compound  space group  system  theory  remark  result
PtPd<sub>2</sub>Ag<sub>3</sub>  P-3m1, no. 164  -  PET-OMat-S (machine-learned potential)  -  C44 34.08 GPa; ν (Hill average) 0.362
ScAg<sub>2</sub>Zn  Cmcm, no. 63  (110)-oriented surface, slab thickness = 10.2 Å  r2SCAN meta-GGA  -  work function Φ 3.7 eV
CaPt<sub>4</sub>Al<sub>6</sub>  P-6m2, no. 187  neutral antisite Al on the Ca sublattice, 66-atom host supercell  r2SCAN meta-GGA  -  average outward breathing displacement of the defect's nearest neighbours -0.083 angstrom; largest host-atom relaxation distance 0.153 angstrom
Nb2Cr3Si  P63/mmc  -  r2SCAN meta-GGA  -  a-axis lattice constant 4.831 angstrom; lattice constant c 8.121 angstrom
InGa<sub>3</sub>AlN<sub>5</sub>  Imm2, no. 44  neutral N vacancy (site 1 of 5), 50-site supercell, all Δμ = 0 relative to the elemental phases  HSE06 hybrid DFT  doubtful: it includes the strain energy of another functional's geometry  formation energy E<sub>f</sub> 4.8 eV
TiVC  I-42d  (110) surface, 7.3 Å film  DFT (PBEsol)  -  density of states N(E) averaged over approximately E<sub>F</sub> ± 0.2 eV 0.882 states/eV per atom; spin polarization P close to the Fermi level 15.04 %; maximum local spin moment 0.938 μB
LiNbO<sub>2</sub>  R3m, no. 160  (11-20)-oriented surface, slab thickness = 8.7 Å  r²SCAN+D3(BJ)  -  ionization energy 3.1 eV
TiSe  P-6m2, no. 187  (11-20)-oriented surface, slab thickness = 6.7 Å  r2SCAN meta-GGA  -  average nearest-neighbor distance ⟨d<sub>NN</sub>⟩ 2.528 angstrom; geometric slab thickness excluding atomic radii 5.665 angstrom; smallest interatomic separation 2.501 angstrom